First-principles data

## reaction Ru(Me-amd)2(CO)2* + H* → Ru(Me-amd)(CO)2* + HMe-amd* on Ru(10-11), HMe-amd: N,N'-dimethylacetamidine, Me-amd: N,N'-dimethylacetamidinate
r2SCAN+rVV10//rev-vdW-DF2 results
remark: the same calculation in rev-vdW-DF2 missed its lab check; the saddle is only one stage's, and another may be higher; DFT didn't follow the whole path
activation barrier from the separately adsorbed reactants: 1.90 eV

## reaction of adsorbed N(CH3)2 with adsorbed H2O to form adsorbed HN(CH3)2 and OH on Mo(110)
r2SCAN+rVV10//rev-vdW-DF2 results
remark: the same calculation in rev-vdW-DF2 missed its lab check
activation barrier from the separately adsorbed reactants: 0.46 eV